Simulation summary

HSE predicts that Na4Ga3Ge3O12(OH) in P6_3, hexagonal has a calculated band gap of 3.56 eV.
r²SCAN predicts that a (213) slab of Ti3NbTc4 in I4/mmm, tetragonal has a surface energy of 3.00 J/m2.
a hydrogen-like model (on r2SCAN's band mass) predicts that H_i in AlTaN2 in P6_3/mmc, hexagonal (remark: a hydrogen-like estimate) has a defect's donor level, below the conduction-band bottom of 0.02 eV and a defect's deepest level, from the nearer band edge of 0.02 eV.
r²SCAN predicts that PdCu6Au6Zn3 in P4/mmm has a bulk modulus of 151 GPa.
r2SCAN+rVV10 gives PbI2 in Pnnm, orthorhombic a density of 5.84 g/cm³, an energy above competing phases of 42 meV/atom and a cohesive energy of 2.69 eV/atom. Experimentally, PbI2 (P-3m1) has a density of 6.16 g/cm³ (specific gravity) and a cohesive energy of 1.97 eV per atom.
r²SCAN predicts that a (100) slab of Sr16Sn7TeO32 in P2/m, monoclinic has a surface energy of 0.87 J/m2.
r²SCAN gives Zr6Cu3P8 in R-3m, rhombohedral a bulk modulus of 126 GPa.
r²SCAN gives Be2GeSi7O18 in P1 a density of 2.86 g/cm³ and a cohesive energy of 6.23 eV/atom.
r²SCAN predicts that Pt5Ag2In in P4/mmm has a volume of 16.2 Å³/atom.
r²SCAN gives a (010) slab of triclinic Gd2Si2O7 a surface energy of 0.93 J/m2.
r²SCAN gives Ti5Si2Te2 in Cmce, orthorhombic a density of 5.76 g/cm³, an energy above competing phases of 37 meV/atom, a cohesive energy of 4.93 eV/atom and a states at Fermi level of 0.44 per eV per atom.
r²SCAN predicts that a (0001) slab of NaY2F7 in R-3m, rhombohedral has a surface energy of 0.49 J/m2.
the study of doping limits (r2SCAN+rVV10, against HSE06's band edges) predicts that PbSc2Te4 in R-3m has a p-type doping limit above the valence-band top of -0.22 eV and a n-type doping limit below the conduction-band bottom of 0.94 eV.
r2SCAN+rVV10 gives CsGe2SiP3 in C2/m a bulk modulus of 28 GPa.
r2SCAN+rVV10 predicts that CsZr2AlSiTe2 in I-4m2, tetragonal has a shear modulus of 41 GPa and a Young's modulus of 101 GPa.
r2SCAN+U+rVV10 predicts that β-FeMoO4 in C2/m has a density of 4.39 g/cm³ and an energy above competing phases of 40 meV/atom. Experiment gives it a density of 4.368 g/cm³ (β (MnMoO4 type, monoclinic), X-ray density).